Calculated properties

According to DFT (r2SCAN), RbNaHfF6 (space group No. 33) has an ε_s of 6. According to DFT (r2SCAN), RuGe (space group No. 221) has a cell volume per atom of 14 Å³ per atom. According to DFT (r2SCAN), NaBaLuF6 (space group P312) has a computed minimum vertical gap between the valence and conduction bands of 6.38 eV. According to r²SCAN+rVV10, In4Sn (space group P-3m1) has a planar-surface α_s of 10 %, a plasmonic quality factor −ε_1/ε_2 at 633 nm of 2.80, a R(633 nm) of 91 %, a luminous transmittance in daylight (10 nm film) of 13 %, a reflectance contrast between polarisations at 633 nm of 2 points and an imaginary part of the interband dielectric function averaged over 800–2500 nm of 88.3.